Simulation summary

formula  space group  functional  result
PtSnSe  Pca21  r2SCAN meta-GGA  Pugh's ductility index (B/G) 1.89; longitudinal wave velocity 4.38 km s⁻¹; transverse sound velocity 2.44 km s⁻¹; average sound velocity 2.72 km s⁻¹; Debye temperature 293 K; lower limit of lattice thermal conductivity 0.68 W m-1 K-1
Sc2Fe3Co  R-3m  r2SCAN meta-GGA  CIE L* 80; CIELAB a* (+ red, − green) 2; color parameter b* 6; CIELAB chroma 6
aluminum chromium fluoride (Al2CrF9)  P-3m1  r2SCAN+U  bulk elastic modulus 132 GPa
Sr2PdAu3Al4  P-4m2  r2SCAN meta-GGA  principal component of the electric field gradient at the strontium site 1.52 ×10²¹ V/m²; η_Q(Sr) 0.55; magnitude of the Sr quadrupole coupling constant 11.2 MHz; highest-frequency Sr NQR line 1.82 MHz; principal component of the electric field gradient at the palladium site 7.83 ×10²¹ V/m²; η_Q(Pd) 0.00